Simulation summary

At the PBEsol level, LiAgFeTe2 in C2/m (remark: not the ground state) shows a volume of 25 Å³ per atom.

According to PBEsol, zinc-blende cadmium sulfide (at 2 GPa) has a unit-cell parameter a of 5.774 angstrom, a theoretical density of 4.984 g/cc, an average nearest-neighbor distance of 2.500 angstrom, a shortest Cd–X distance (X in the first shell) of 2.500 angstrom, a distance from cadmium to the furthest atom in its first coordination sphere of 2.500 angstrom and a ΔV/V0 of -3.069 %. When CdS (cF8, F-43m) at ambient pressure is measured, a = 5.83 Å. When CdS (cubic, F-43m) at ambient pressure is measured, the density is 4.82 g/cm³.

According to PET-MAD-S 1.6 (machine-learned potential), NbTa in Cmmm has a K0 of 117 GPa.

At the LDA level, LiBS2 in P3m1 shows a unit-cell parameter a of 3.287 angstrom, a lattice parameter c of 6.127 angstrom, a theoretical density of 2.371 g/cc, an average nearest-neighbor distance of 1.946 angstrom, a shortest B–X distance (X in the first shell) of 1.754 angstrom and a distance from boron to the furthest atom in its first coordination sphere of 1.754 angstrom.